Calculated properties

According to HSE06 hybrid DFT, CsRbLiSb [P2₁/m] has an onset of strong absorption (10 per μm) of 2.192 eV, a reflectance at 589 nm of 28.01 %, a refractive index at 589 nm of 3.201, an extinction coefficient at 589 nm of 0.372, a refractive index at 193 nm of 0.980 and an extinction coefficient at 193 nm of 0.939.
According to HSE06 hybrid DFT, Ge₂SnTe₄(110) [C2/m] (15.5 Å slab) has a density of states within about 0.2 eV of the Fermi level of 0.251 states/eV per atom.
According to BEEF-vdW, a thin (100)-oriented layer of SrCo₂Ga₂ (with a thickness of about 10 Å) has a magnetic moment of 0.12 μB/atom.
At the r2SCAN+D3(BJ) level, a neutral selenium vacancy (V_Se) (site 7 of 8) in PtSnTa₂Se₈ [P3m1] (relative to the pure elements, supercell of 36 atoms) shows a formation energy of 2.80 eV.